Q: What does GW (G₀W₀@r2SCAN) give for Ba2Zr3S8 (barium zirconium sulfide) (#12)?
A: The calculated band gap is 2.73 eV.

Task: estimate the r²SCAN result for intermetallic Mg3Rh3Sn (#166).
Answer: plasma frequency 3.64 eV, Fermi-surface rms average of v_F 7.72 ×10⁵ m/s, figure of merit ρ_0λ 29.9 ×10⁻¹⁶ Ω m², minimum unscreened plasma frequency 3.37 eV, highest plasma frequency ω_p in any direction 3.77 eV and ρλ product along the best axis 26.8 ×10⁻¹⁶ Ω m²

Task: estimate the r²SCAN result for Y3NaSiS7 (#173).
Answer: electron effective mass in the ab plane 1.3 m_0 and electron mass parallel to the c-axis 0.70 m_0

Q: What does r²SCAN give for Cs3GdF6 (cesium gadolinium fluoride) (#87)?
A: The m*_DOS (electrons) is 0.35 m_0, the effective conduction band density of states (300 K) is 5.2e+18 cm^-3, the energy distance to the next-lowest conduction band with the same spin orientation is 0.15 eV, the energy offset to the CBM of the other spin channel is 0.05 eV, the m_h is 9.1 m_0 and the density-of-states mass m_d* for holes is 23 m_0.

Q: What does r²SCAN give for CaAl7 (Fm-3m)?
A: The main component V_zz of the EFG tensor at Ca is 0.00 ×10²¹ V/m².

Task: estimate the r²SCAN result for Hf2PdPt (Amm2).
Answer: main component V_zz of the EFG tensor at Pd 11.8 ×10²¹ V/m², η_Q(Pd) 0.42, modulus of the palladium nuclear quadrupole coupling e²Qq/h 188 MHz and highest nuclear quadrupole resonance frequency of palladium 54.5 MHz

Task: estimate the r2SCAN+rVV10 result for Pr2Br5 (praseodymium bromide) (#11).
Answer: net magnetic moment excluding 4f moments 0.00 μB per formula unit

Q: What does r²SCAN give for V9Se8 (P1)?
A: The m*_DOS (electrons) is 7.2 m_0, the effective conduction band density of states (300 K) is 4.8e+20 cm^-3, the energy distance to the next-lowest conduction band with the same spin orientation is 0.00 eV, the m_h is 3.2 m_0, the density-of-states mass m_d* for holes is 4.8 m_0 and the effective density of states at the valence band edge at room temperature is 2.6e+20 cm^-3.

Q: What does r2SCAN+rVV10 give for the 119Sn Mössbauer spectrum of Ag2Sn3Se8 (C2/m)?
A: The ⟨δ⟩ relative to CaSnO3 or SnO2 is 1.48 mm/s.

Task: estimate the r²SCAN result for intermetallic Ta3PdAg (#107).
Answer: Ta-5d N(E_F) per eV per Ta atom 0.61, Pd-4d N(E_F) per eV per Pd atom 0.18 and Ag-4d N(E_F) per eV per Ag atom 0.057

Task: estimate the HSE06 result for FeBaAtO6 (#149).
Answer: calculated E_g^dir 2.05 eV and calculated band gap with SOC 2.04 eV

Task: estimate the r2SCAN+U+rVV10 result for FeC4O4·2H2O (#148).
Answer: site-averaged Fe spin moment (incl. induced contributions) 4 μ_B

Q: What does r²SCAN give for SrPd2As2 (I4/mmm)?
A: The shear modulus of elasticity is 37.6 GPa, the Young's modulus (Y) is 99.0 GPa, the Poisson coefficient is 0.32, the crystal density is 7.52 g/cc, the incompressibility K is 90.0 GPa and the universal anisotropy index (5G_V/G_R + K_V/K_R − 6) is 0.45.

Task: estimate the HSE06 result for Fr2NaCeI6 (francium sodium cerium iodide) (#225).
Answer: maximum absolute local magnetic moment on Ce (atomic-sphere integration) 1.00 μ_B

Q: What does r²SCAN give for intermetallic LaPdCd (#189)?
A: The DOS at the Fermi level is 0.70 per eV per atom.

Task: estimate the r2SCAN + SOC result for barium carbonate (#59).
Answer: VB spin splitting 0.00 meV, valence-band linear Rashba/Dresselhaus spin-splitting coefficient 0.00 eV Å, CB spin splitting 0.00 meV and linear spin-splitting coefficient of the conduction band 0.00 eV Å